Computed values

aluminum (Al) (space group Fm-3m, cubic), Cu impurity on the (111) surface, unreconstructed, with the B step (close-packed, with a triangular microfacet), on the vicinal (332) surface with terraces 13.1 Å wide, one Cu per 8.5 Å of step, with Cu in place of a top-layer Al atom in the terrace's middle
functional: GGA-PBEsol
height relative to the unrelaxed terrace: -0.30 Å
shortest copper-aluminum distance: 2.61 Å